First-principles data

r²SCAN with HSE06 band edges predicts that Cr incorporated on the In sublattice (Cr_In) in Ca3InP3 in Pnma, no. 62 has a (+/0) donor level above the valence band of 0.51 eV, a (+/0) donor level below the conduction band of 1.17 eV, a (0/−) acceptor level above the valence band of 0.82 eV, a (0/−) acceptor level below the conduction band of 0.85 eV, a (−/2−) double acceptor level above the valence band of 1.38 eV and a (−/2−) double acceptor level below the conduction band of 0.30 eV.
r²SCAN+rVV10 gives a (001)-oriented surface of AuSeO3 in P-1, no. 2 (terminated by a half-occupied layer of Au, with O beneath, from the bulk band edges) a VBM depth below vacuum of 6.85 eV.
HSE06 predicts that a missing S atom (v_S) in BiGa2S4 in P4/nnc, no. 126 has a (2+/0) transition level above the valence band of 1.44 eV, a (2+/0) transition level below the conduction band of 1.86 eV, a (0/2−) transition level above the valence band of 2.33 eV and a (0/2−) transition level below the conduction band of 0.97 eV.
r²SCAN+rVV10 predicts that a (201)-oriented surface of As2Se2S in C2/m, no. 12 (Se-terminated, with S beneath) has a change in distance of the outermost Se atoms from the slab midplane on relaxation of -0.03 Å.
r2SCAN predicts that a (100)-oriented surface of Al2GeO4F2 in Pnma, no. 62 (terminated by 2 O, with O beneath) has a specific surface energy of 1.84 J m⁻².
r2SCAN gives a (001)-oriented surface of La4N2Se2S in C2/m, no. 12 (Se-terminated, with La beneath, from the bulk band edges) an E_vac − E_CBM of 4.13 eV.
r2SCAN gives the (001) surface of Ta2Au in P42/mnm (ending in half a plane of Ta over Ta6Au5) a change in distance of the outermost Ta atoms from the slab midplane on relaxation of -0.25 Å.
r2SCAN predicts that a (110)-oriented surface of Fe3Al8 in C2/c, no. 15 (Al-terminated, with FeAl beneath) has a local magnetic moment of the topmost Fe atoms of 2.55 Bohr magnetons.